Computed values

Task: estimate the rev-vdW-DF2 result for solid Cd(diglyme)(hfac)2 (molecular solid, space group: P-1, formula units per primitive cell: 4).
Answer: average cadmium–oxygen bond length 2.374 Å, shortest intermolecular O···H distance 2.37 Å, shortest intermolecular F···H distance 2.36 Å, shortest intermolecular C···H distance 2.71 Å and shortest intermolecular Cd···C distance 3.97 Å